DFT results

| Crystal | Symmetry | Case | measured | Theory | Remark | Result |
|---|---|---|---|---|---|---|
| VNbZrN₃ | P6₃22 | - | - | HSE06 | - | computed band gap 0.00 eV |
| HfZrCB | P4/mmm | - | - | HSE06 | doubtful: it includes the strain energy of another functional's geometry | energy of formation -0.70 eV/atom |
| BiBaNa | F-43m | - | - | vdW-DF-C09 | - | elastic constant C44 6.49 GPa; Poisson's ratio (Hill average) 0.342; longitudinal speed of sound in a polycrystal 2.643 km/s; transverse speed of sound in a polycrystal 1.294 km/s; elastic Debye temperature 124.9 K |
| magnetite (Fe₃O₄) | Fd-3m | at 20 GPa | - | HSE06 | - | computed band gap 0.00 eV |
| CaF2 | P42/mnm | - | CaF2 (Fm-3m): band gap 12.0 eV (approximate value) | HSE06@PBE | - | computed band gap 9.03 eV |
| Mo₂LaSi₂N | I4/mmm | - | - | PBEsol+DMFT | - | computed band gap 0.00 eV |
| Ti₂MgB₆ | P6/mmm | - | - | LDA | - | energy of formation -0.76 eV/atom |
| vacancy-ordered double perovskite SnCs₂Br₆ | - | - | - | r2SCAN | - | computed smallest direct gap 1.817 eV |
| PbZr₃Ca₄O₁₂ | Im-3m | - | - | BEEF-vdW | - | elastic constant C44 57.14 GPa; Poisson's ratio (Hill average) 0.281; longitudinal speed of sound in a polycrystal 7.115 km/s; transverse speed of sound in a polycrystal 3.930 km/s; elastic Debye temperature 534.3 K |
| Co₃Si | Pm-3m | +1.5% biaxial strain in the (111) plane | unstrained Co3Si (phase not stated): band gap 0 eV (metallic, no gap) | HSE06 | - | computed band gap 0.00 eV |
| AlAuNb | P-6m2 | - | - | HSE06 | - | density of states within about 0.2 eV of the Fermi level 0.460 states/eV per atom; mean Fermi velocity 3.284 10⁵ m/s |
| AlHf₂ | I4/mmm | - | - | HSE06 | - | energy of formation -0.30 eV/atom |
| In₃ZnPTeSe₃ | P1 | - | - | PET-MAD-S 1.6 (machine-learned potential) | - | transverse speed of sound in a polycrystal 1.982 km/s; elastic Debye temperature 214.7 K |
| Cu₂RuTa | I4/mmm | - | - | vdW-DF | - | energy of formation -0.08 eV/atom |
| Be3CdTe4 | P-43m | - | - | WC | - | volume 24.9 Å³/atom |
| Be4IrTl | F-43m | - | - | LDA | - | volume 10.7 Å³/atom |
| Cu₂CaBaSi₂ | P-3m1 | - | - | PBEsol | - | bulk modulus 63 GPa |
| VNbNiO₆ | P1 | - | - | HSE06 | - | hole mass (harmonic mean over directions) 1.376 m_e; largest spin moment on one atom 1.752 μB |
| Zn₂Y₃Si | P4/mmm | - | - | r2SCAN | - | energy of formation -0.46 eV/atom |
| B2S2O9 | C2 | - | - | r2SCAN+D3(BJ) | - | energy of formation -1.78 eV/atom |
| Rb2Zn2AsSb | P-6m2 | - | - | mBJ | - | mean electron mass 0.12 m_e |
| CaC6 | R-3m | - | - | r2SCAN | - | energy of formation -0.16 eV/atom |
| MoWRh4Cu2 | Cmmm | - | - | optB88-vdW | - | volume 14.1 Å³/atom |
| MgLiH₃ | R3c | +2.25% shear strain between [11-20] and [1-100] | - | r2SCAN+D3(BJ) | without LO-TO splitting | top optical phonon 1457 cm-1 |